Simulation summary

HSE06 gives Ge5As2Te8 (space group P-3m1, trigonal) a calculated smallest direct band-gap energy Eg,dir of 0.36 eV and a calculated band gap with SOC of 0.12 eV.
r2SCAN gives interstitial H in Tc9Al10Ge8 (space group I4mm) a single-atom hydrogen binding energy in the host of 0.02 eV, an effective volume of one added hydrogen atom of 2.9 Å3 and a ΔM_tot of the cell on adding one H atom of 0.00 μB.
r2SCAN gives ZnBa2O2Cl2 (space group Cmce, orthorhombic) a modulus of rigidity of 27 GPa and an elastic modulus of 69 GPa.
r2SCAN+U gives NaSr39Cu15ThO64 (space group P1) a calculated density of 5.49 g/cc.
r2SCAN gives Pt8Hf6N3 (space group P-3, trigonal) (NSP calculation) a V/N of 15.2 A^3/atom.
rev-vdW-DF2 gives Cu2SeI (space group R3m, rhombohedral) a formation enthalpy of -0.12 eV per atom.
r2SCAN predicts that the (111) surface of NbVO4 (space group Pbcn) has a surface energy σ of 1.02 J/m^2.
r2SCAN gives the (011) surface of BaTi5O11 (barium pentatitanate) (space group P21/c, monoclinic) an E_vac − E_VBM of 7.37 eV.
the study of adsorption in HSE06+D4 (starting from r2SCAN's structures) gives the (1-10) surface of GaMnO3 (space group P-1, triclinic) an E_ads of OH (HSE06+D4) of 0.97 eV.
r2SCAN gives the (100) surface of IrCo3Fe4 (space group Im-3m, cubic) a surface energy σ of 2.75 J/m^2.
r2SCAN+U gives NiTi(PO4)2 (space group C2/m) (element: Li) an average binding energy Eb of Li inserted into the lattice voids of 2.76 eV, an average open-circuit voltage (OCV) for Li insertion of 2.76 V, a volumetric strain ΔV/V0 due to filling with Li of 3.8 % and an E_hull of the Li-filled phase (that phase excluded from the hull) of 45 meV per atom.
r2SCAN+rVV10 gives the (001) surface of Hf2Sc13CsSe12S12 (space group P2/m, monoclinic) a surface energy σ of 0.11 J/m^2.